Simulation summary

compound & symmetry & system & functional & result \\
\hline
CoIr & P-3m1 & (10-11) slab, d_slab = 6.6 Å & HSE06 hybrid DFT & DOS within ~0.2 eV of E_F 0.480 states/eV per atom; spin polarization around the Fermi energy 0.50 %; maximum spin magnetic moment on a single atom 2.245 μB \\
Hf₃Se & I-4 & (100) slab, d_slab = 10.8 Å & HSE06 hybrid DFT & DOS within ~0.2 eV of E_F 0.622 states/eV per atom \\